First-principles data

According to LDA, Nb3Au2 (001) (space group I4/mmm, No. 139) (22.7 Å film) (remark: doubtful: it includes the strain energy of another functional's geometry) has a surface energy of 1.9 J/m².
At the LDA level, the (11-20) surface of CuPt-ordered GaAlAs2 (space group R3m) (4.1 Å film) (remark: doubtful: it includes the strain energy of another functional's geometry) shows a surface energy of 0.7 J/m².
At the rSCAN level, the (11-20) surface of Zn2STe (space group P3m1) (8.1 Å film) (remark: doubtful: it includes the strain energy of another functional's geometry) shows a surface energy of 0.2 J/m².
According to GGA-PBEsol, Li2Mg (100) (space group Cmcm, No. 63) (9.8 Å film) (remark: doubtful: it includes the strain energy of another functional's geometry) has a surface energy of 0.6 J/m².
According to rev-vdW-DF2, the (100) surface of NbAs (space group I41md) (3.4 Å film) (remark: doubtful: it includes the strain energy of another functional's geometry) has a surface energy of 1.9 J/m².
At the PET-OMAD-S (machine-learned potential) level, beta-ZrSi (110) (space group Cmcm, No. 63) (13.9 Å film) shows a surface energy of 2.4 J/m².
At the rev-vdW-DF2 level, the (100) surface of SnSi2CGe2 (space group Imm2) (5.8 Å film) (remark: doubtful: it includes the strain energy of another functional's geometry) shows a surface energy of 1.2 J/m².
According to GGA-PBEsol, rhombohedral CdTiO3 (10-11) (8.7 Å film) has a surface energy of 1.1 J/m².
At the PET-OMAD-S (machine-learned potential) level, Nb2WMo (010) (space group Cmm2, No. 35) (4.6 Å film) shows a surface energy of 2.6 J/m².
According to PET-OMat-S (machine-learned potential), the (10-11) surface of Hf2P2S (space group P-3m1) (9.3 Å film) has a surface energy of 0.9 J/m².
At the SevenNet-0 (machine-learned potential) level, MgZnO2 (001) (space group I4_1/amd, No. 141) (6.5 Å film) shows a surface energy of 0.7 J/m².
According to PBE+D3(BJ), BaCu2As2 (101) (space group I4/mmm, No. 139) (11.8 Å film) (remark: doubtful: it includes the strain energy of another functional's geometry) has a surface energy of 1.0 J/m².
At the GGA-PBE level, NbSiC2 (11-20) (space group R3m, No. 160) (9.6 Å film) (remark: doubtful: it includes the strain energy of another functional's geometry) shows a surface energy of 1.6 J/m².
At the MACE-MPA-0 (machine-learned potential) level, zircon-type ScAsO4 (110) (space group I4_1/amd, No. 141) (4.8 Å film) shows a surface energy of 0.7 J/m².
According to optB88-vdW, ZrTiSi4 (110) (space group F222, No. 22) (8.6 Å film) (remark: doubtful: it includes the strain energy of another functional's geometry) has a surface energy of 2.1 J/m².
At the PET-OMAD-S (machine-learned potential) level, CuAu-type NaBi (110) (9.6 Å film) shows a surface energy of 0.3 J/m².
According to rVV10, Sb2SSeTe (010) (space group P2_1/m, No. 11) (4.1 Å film) (remark: doubtful: it includes the strain energy of another functional's geometry) has a surface energy of 0.3 J/m².
At the GGA-PBE level, Sc2AlN3 (001) (space group C2/m, No. 12) (5.9 Å film) shows a surface energy of 1.8 J/m².
According to MACE-MPA-0 (machine-learned potential), the (001) surface of beta-TaNO (space group P21/c) (5.1 Å film) has a surface energy of 1.2 J/m².
At the GGA-PBEsol level, α-PbO2-type SnO2 (100) (space group Pbcn, No. 60) (4.7 Å film) shows a surface energy of 1.6 J/m².
According to PET-OMAD-S+D3(BJ) (machine-learned potential), MgZn3S2Se2 (11-20) (space group P3m1, No. 156) (10.0 Å film) has a surface energy of 0.6 J/m².
At the GGA-PBEsol level, Pb5S4Se (11-20) (space group R-3m, No. 166) (8.4 Å film) shows a surface energy of 0.4 J/m².
At the GGA-PBEsol level, the (11-20) surface of wurtzite InN (space group P63mc) (3.5 Å film) shows a surface energy of 1.2 J/m².
At the GGA-PBEsol level, TiHfCN (11-20) (space group R3m, No. 160) (4.7 Å film) shows a surface energy of 3.5 J/m².
At the GGA-PBE level, β-Ge3N4 (0001) (space group P6_3/m, No. 176) (6.2 Å film) (remark: doubtful: it includes the strain energy of another functional's geometry) shows a surface energy of 1.9 J/m².
According to r²SCAN, Hf4ZrN5 (010) (space group Immm, No. 71) (9.0 Å film) has a surface energy of 1.7 J/m².
According to PET-OMat-S (machine-learned potential), CoNi2Al3 (010) (space group Cmmm, No. 65) (6.1 Å film) has a surface energy of 1.5 J/m².
According to PET-OMat-S (machine-learned potential), RuRh (11-20) (space group R-3m, No. 166) (8.0 Å film) has a surface energy of 2.6 J/m².
According to GGA-PBEsol, the (11-20) surface of L11 NiCu (space group R-3m) (3.7 Å film) has a surface energy of 2.3 J/m².
According to EAM (force field), CoCuAl2 (100) (space group Pmn2_1, No. 31) (4.1 Å film) has a surface energy of 1.3 J/m².
At the GGA-PBEsol level, the (110) surface of HfZrCN (space group P4/mmm) (4.6 Å film) shows a surface energy of 1.9 J/m².
At the PBE+D3(BJ) level, the (010) surface of Al2O3 (space group Pbcn) (9.6 Å film) (remark: doubtful: it includes the strain energy of another functional's geometry) shows a surface energy of 2.4 J/m². As measured, Al2O3 (phase not stated) has a mean surface energy of 0.905 J/m² (face).